With DFT-HSE06, we obtain for W_In defect near the interface between amorphous HfO2 and the amorphous In3GaZn2O8 beneath it (d = 0.7 Å from interface 2 into a-In3GaZn2O8, local coordination 6 × O) (remark: one site in one model; one charge is only metastable; includes a wider rearrangement of the stack; not converged with the cell's size; includes rebonding) a vertical level above valence band of amorphous In3GaZn2O8 (charge +2 to +3) of 1.09 eV, a relaxation energy after the vertical transition (charge +2 to +3) of 2.64 eV and a mass-weighted displacement ΔQ between the charge states (+3/+2) of 25.6 amu^½ Å.